Calculated properties

compound & symmetry & case & method & remark & result \\
\hline
the gas-phase dissociative ionization e⁻ + InMe(OiPr) → InMe⁺ + OiPr + 2 e⁻ & - & - & B2GP-PLYP-D3(BJ)//ωB97X-D3(BJ) & not checked against measurements & thermochemical onset at 0 K 9.28 eV \\
O-site vacancy in a low-density amorphous InGaZnO4 model (5.24 g/cm³) & - & mean over samples & HISS + transition-state theory with r²SCAN prefactors & a learned potential made the glass; not checked against measurements & log10 of the defect diffusion coefficient in cm²/s for charge state +2 at 100 °C -25.6; log10 of the defect diffusion coefficient in cm²/s for charge state +2 at 200 °C -20.3; log10 of the defect diffusion coefficient in cm²/s for charge state +2 at 300 °C -16.9; log10 of the defect diffusion coefficient in cm²/s for charge state +2 at 400 °C -14.5 \\
aqueous [TiF2(H2O)4]²⁺ & - & octahedral, singlet & ωB97M-V/SMD//B3LYP-D4 with no outer waters & - & min. Ti-F Wiberg bond order (WBO) 0.94; largest WBI among the Ti–F bonds 0.96; lowest Ti–OH2 Wiberg bond index 0.38; maximum Ti–OH₂ Wiberg bond index 0.47 \\
diamond cubic elemental silicon & Fd-3m & H_i-V_Si, in its lowest form at each charge & DD-r²SCAN & the spin is unsure & lowest diagonal component of the elastic dipole tensor in its principal axes, for charge state -1 and a Fermi level at the valence band edge (positive if it swells the crystal) -7.0 eV; middle principal elastic dipole moment at charge -1, Fermi level at VBM (sign convention: positive expands the crystal) -7.0 eV; largest elastic dipole eigenvalue at charge -1, Fermi energy at the valence-band maximum (positive if the lattice expands) 0.8 eV \\
amorphous Ga2O3 & - & Ga atom (neighbours O at 1.82, 1.83, 1.87 and 1.88 Å; nearest metal Ga at 2.90 Å; 4.58 Å from the defect) at an O vacancy holding one H (charge 0; as H on metal; the missing O was bonded to 4 Ga; nearest metals Ga at 1.6 Å, Ga at 2.0 Å, Ga at 2.2 Å, Ga at 2.2 Å and Ga at 3.3 Å) & HSE06 on r²SCAN geometries & not checked against measurements; a learned potential made the glass; it may ionize in a larger cell; this method's Ga and In couplings were 30 to 70% too small in two measured radicals; the isotropic part lacks core polarization; this form is never the stable one in HSE06 & isotropic component of the ⁶⁹Ga hyperfine coupling tensor 88.0 MHz; ⁶⁹Ga hyperfine tensor eigenvalue closest to zero 83.0 MHz; intermediate-magnitude principal value of the ⁶⁹Ga hyperfine tensor 84.0 MHz; largest-magnitude principal value of the ⁶⁹Ga hyperfine tensor 96.0 MHz \\
P42/nmc-phase Hf0.5Zr0.5O2 with 6.25% La and 6.25% Sc cation substitution, compensated by vacancies on 3.12% of the O sites & - & stress-free, one quasi-random Hf14Zr14La2Sc2O62 cell & GGA-PBEsol & the same calculation in r2SCAN+rVV10 missed its lab check; the polar phase is strongly distorted & energy relative to the polar o-phase (Pca2_1) -2.5 meV per formula unit \\
amorphous HfO2 film with TiN(001) top and bottom electrodes and 5.2 × 10¹⁴ cm⁻² of extra oxygen & - & Hf atom (bonded to 6 O at 1.96 to 2.45 Å; 5.5 Å into the amorphous HfO2 from the electrode's outer plane) in a stack & LAK ΔSCF on r²SCAN geometries & atoms' shifts narrowly missed their lab check; one small model of the interface; the stack has a lower, rebuilt form; the oxide's binding energies are probably too high & Hf 4f binding energy relative to gas-phase HfF4 (solid referenced to the Fermi level, gas to the vacuum level) -8.74 eV \\
C at the asymmetric 52.2° grain boundary (3 -4 0)/(2 -11 10) (Σ75) in fcc Ir & - & lowest arrangement found, 1.8 solute atoms per nm² & PBEsol + Landauer transport & the same calculation in r2SCAN missed its lab check on pure metals' clean boundaries & ΔRA relative to the clean boundary 0.026 fΩ m²; RA 0.599 fΩ m²; mean electron reflectivity seen from the (3 -4 0) grain 55.4 %; mean electron reflectivity seen from the (2 -11 10) grain 54.7 %; Landauer conductance divided by cross-sectional area 0.9192 ×10¹⁵ S/m² \\
(0001)-oriented 4H-SiC whose topmost Si atoms each carry one chemisorbed H & - & reaction Si-H* + aniline → Si-NHPh* + H2, 0.98 nm² cell & ωB97M-V//r²SCAN+rVV10 & not checked against measurements; on the hexagonally stacked one of this polytype's two terraces & reaction energy with the products still adsorbed, referenced to the separated reactants -0.48 eV; ΔE, separated reactants → separated products -0.41 eV; byproduct desorption energy, E_des 0.06 eV \\
diamond (carbon) & - & F_C center, charge +2, spin 1/2, about C3v symmetry, nucleus: C with 3 C at 1.47 to 1.48 Å, with the most spin, mean of 3 alike & r²SCAN on HSE06 geometries & in a test radical the isotropic part was over 25% off the all-electron value & isotropic HFCC for ¹³C 98.6 MHz; dipolar part of the ¹³C hyperfine interaction, (A∥ − A_iso)/2 36.5 MHz \\
coincidence interface of Ir(111) with O-terminated α-quartz SiO2(0001) & - & matched at 13:4 surface cells, rotated by 13.9°, SiO2 strained by -0.4% and -0.4% & GGA-PBEsol & not checked against measurements; an idealized interface; the partner has distorted; the bare oxygen-rich face may have a lower form & work of cleavage in Ir, interfacial layer retained at the interface 5.64 J/m^2 \\
[Ga(CH4N2S)(H2O)5]3+ in water & - & octahedral, singlet, ligand bound by 1 S; ligand, in any protonation state: thiourea & ωB97M-V/SMD//B3LYP-D4 with no outer waters & - & HOMO level -10.059 eV; lowest unoccupied molecular orbital (LUMO) energy (state may be diffuse) 0.044 eV; implicit solvation energy -1843.4 kJ mol⁻¹; electric dipole moment with respect to the center of mass 13.52 D \\